Meep, on r2SCAN gives Lu4Ir7As6 (No. 229) an extinction ratio of the wire grid at 365 nm of 31.8 dB and a wire-grid polarizer transmittance at 365 nm of 65 %. Meep, on r2SCAN predicts that Ba2PdO2F2 (No. 139) has an extinction ratio of the wire grid at 365 nm of 5.2 dB and a wire-grid polarizer transmittance at 365 nm of 81 %. Meep, on r2SCAN gives MgZnSi (No. 65) an extinction ratio of the wire grid at 365 nm of 33.9 dB and a wire-grid polarizer transmittance at 365 nm of 70 %. Meep, on r2SCAN+rVV10 predicts that ZnIrTe (No. 216) has an extinction ratio of the wire grid at 365 nm of 16.0 dB and a wire-grid polarizer transmittance at 365 nm of 67 %. Meep, on r2SCAN predicts that rock-salt scandium monoselenide has an extinction ratio of the wire grid at 365 nm of 5.2 dB and a wire-grid polarizer transmittance at 365 nm of 82 %. Meep, on r2SCAN with the gap of HSE06 gives Bi2Se2S (No. 62) an extinction ratio of the wire grid at 365 nm of 51.2 dB and a wire-grid polarizer transmittance at 365 nm of 57 %. Meep, on r2SCAN with the gap of HSE06 predicts that Mn4Si7 (P-4c2) has an extinction ratio of the wire grid at 365 nm of 27.1 dB and a wire-grid polarizer transmittance at 365 nm of 64 %. Meep, on r2SCAN+rVV10 predicts that Ba4InO (No. 63) has an extinction ratio of the wire grid at 365 nm of 15.6 dB and a wire-grid polarizer transmittance at 365 nm of 61 %.